Simulation summary

Task: estimate the DFT (r2SCAN) result for L12 niobium trialuminide.
Answer: mean atomic volume 15.7 Å^3/atom